Computed values

Q: What does DFT-HSE06 give for Al-site Cr in wurtzite AlN (P6_3mc) (charge +1, spin 1, about C3v symmetry, nucleus: Al with 4 N at 1.87 to 1.94 Å, 3.07 Å from the atom with the most spin, mean of 3 alike) (remark: the isotropic part lacks core polarization)?
A: The ²⁷Al isotropic hyperfine coupling constant is 7.95 MHz and the ²⁷Al anisotropic hyperfine constant b (A∥ = a + 2b) is 1.06 MHz.